Simulation summary

- ordered Hf₀.₆Zr₀.₄N (space group Cm): PBEsol average DOS within approximately ±0.4 eV of the Fermi level 0.340 states/eV per atom
- In₃Pt₂PdTi₃ (space group P6̄): AM05 (remark: doubtful: it includes the strain energy of another functional's geometry) E_mix (ref. TiPdIn and TiPtIn, both P6̄2m) 14.36 meV/atom
- PbSn₂Si₃C₄Ge₂ (space group P1): r2SCAN ρ 5.923 g cm⁻³, mean nearest-neighbour distance 2.063 Å, unit-cell parameter a 6.158 Å, lattice parameter b 6.168 Å, lattice constant c 6.384 Å, mean Sn–neighbor distance (4 nearest neighbors) 2.396 Å
- MnS2, P substituting for S in a sheet, 1 in 24: PBEsol WF 5.68 eV
- Ga₂PtMgSr (space group Imm2): MACE-MPA-0 (machine-learned potential) cell volume per atom 22.0 Å³/atom
- ilmenite-type zinc metagermanate (space group R3̄), chromium substituting for germanium (Cr_Ge), 1 in 8: mBEEF cell spin magnetic moment 2 μ_B, largest single-site spin moment (m_max) 2.223 μ_B
- ZrSc₂BaO₆ (space group Pmn2₁), lead substituting for barium (Pb_Ba), 1 in 4: M08-SO theoretical widest gap in the density of states around E_F 7.737 eV, theoretical energy separation between the highest filled and lowest empty states 7.737 eV
- ordered PtSe₁.₆Te₀.₄ (space group P3̄m1), neutral antisite selenium on the platinum sublattice (Se_Pt) (site 2 of 3), 45-atom cell, from the pure elements: rVV10 formation energy 1.40 eV
- ScNi3Ga2 (space group P63/mmc), (10-10) surface, 7.0 Å film: r²SCAN+rVV10 average DOS within approximately ±0.2 eV of the Fermi level 0.757 states/eV per atom
- NbW₂TiO₈ (space group Cmmm): HISS+SOC theoretical band gap 0.00 eV
- LuAP perovskite(001), 7.6 Å film: HSE06 conduction band minimum below the vacuum level 2.30 eV
- GaSn₂CuO₄(100) (space group C2/m), 16.9 Å film: LDA theoretical band gap 1.36 eV
- Al₃Ru₄Mo (space group I4/mmm): MACE-MPA-0 (machine-learned potential) second-order elastic constant C44 128.0 GPa, polycrystalline Poisson's ratio ν (Hill average) 0.282, polycrystalline longitudinal sound velocity 7.006 km s⁻¹, polycrystalline transverse sound velocity 3.860 km s⁻¹, Debye temperature (elastic) 531.4 K
- Te₂As₂Se, sheet: HSE06 ionisation energy 5.21 eV
- ScSbSe₂Te (space group Cm), sheet, 3 layers: rVV10 (remark: doubtful) WF 4.66 eV
- CuNi₃Fe₂ (space group P4/mmm): r2SCAN total magnetic moment per atom 1.22 Bohr magnetons per atom
- Cu₂NiSr (space group R3m), neutral nickel-site vacancy (V_Ni), 32-atom cell, from the pure elements: HSE06 (remark: doubtful: it includes the strain energy of another functional's geometry) formation energy 0.30 eV
- Ni2CuAl (space group R-3m): MACE-MPA-0 (machine-learned potential) B_0 157 GPa
- ZnPtSr (space group P4/nmm): PET-MAD-S 1.6 (machine-learned potential) second-order elastic constant C44 35.26 GPa, polycrystalline Poisson's ratio ν (Hill average) 0.312, polycrystalline longitudinal sound velocity 3.241 km s⁻¹, polycrystalline transverse sound velocity 1.695 km s⁻¹, Debye temperature (elastic) 198.5 K
- LaOsGe3 (space group I4mm), (100) surface, 4.4 Å film: PBEsol surface energy per unit area 1.31 J/m²
- ordered Rb₀.₈K₀.₂F(110) (space group I4/m), 12.4 Å film: HISS ionisation energy 7.68 eV
- alumina(001) (space group P2₁/c), 7.5 Å film: PBEsol theoretical band gap 2.58 eV; vs observed: bulk Al2O3 (phase not stated): band gap 8.7 eV (approximate value)
- NbTiSi(101̄0) (space group P6̄2m), 17.6 Å film: HSE06 theoretical band gap 0.00 eV
- Zn₄Ag₄Li (space group I4/mmm): HSE03 cell volume per atom 15.9 Å³/atom
- TiTbSi(100) (space group P4/nmm), 4.0 Å film: PBEsol theoretical band gap 0.00 eV
- CaGeO3 wollastonite (space group P-1): r²SCAN0 theoretical widest gap in the density of states around E_F 6.658 eV, theoretical energy separation between the highest filled and lowest empty states 6.658 eV
- Al₅W₂(100) (space group P4/mbm), 18.2 Å film: r2SCAN average DOS within approximately ±0.2 eV of the Fermi level 0.431 states/eV per atom
- CuRh₅Fe₄(101) (space group P4/mmm), 5.8 Å film: HISS average DOS within approximately ±0.2 eV of the Fermi level 0.207 states/eV per atom, spin polarization near E_F 1.49 %, largest single-site spin moment (m_max) 3.702 μ_B
- InV₅C₂ (space group Immm): AM05 average DOS within approximately ±0.4 eV of the Fermi level 0.667 states/eV per atom
- hafnium pentatelluride (space group Cmcm): rVV10 theoretical energy separation between the highest filled and lowest empty states 0.000 eV
- SnIn₂Ni₆Sb(112̄0) (space group P6̄m2), 4.1 Å film: r2SCAN mean nearest-neighbour distance 2.470 Å, distance between the top and bottom atomic planes of the slab 2.693 Å, shortest interatomic contact 2.401 Å
- SnPb₃Se₄(110) (space group P4/mmm), 15.1 Å film: SCAN (remark: doubtful: it includes the strain energy of another functional's geometry) surface energy per unit area 0.17 J/m²